Computed values

Task: estimate the r2SCAN+rVV10//rev-vdW-DF2 result for the reaction CHCHCCHCHC* → CHCHCCHCH* + C* on Rh(100) (remark: not checked against measurements).
Answer: reaction energy (each species adsorbed separately) -0.82 eV